Ir4Co5Ni [P-6m2] | GGA-PBEsol | density 15.29 g/cm³ | mean distance to the nearest neighbour 2.484 Å | lattice constant a 2.625 Å | lattice constant c 20.41 Å | mean distance from the Ir site to its 12 nearest neighbours 2.636 Å
monoclinic As2TeSeBr2 [Pm, no. 6] | AFQMC | cohesive energy 2.527 eV/atom
N2O [Pnma], +1.12% shear strain between [001] and [100] | mTASK (remark: doubtful: the result may have an error that comes from the set-up or the analysis) | electron effective mass 5.44 electron masses
MgGeS3 [C2/c] | TASK | computed smallest direct gap 2.631 eV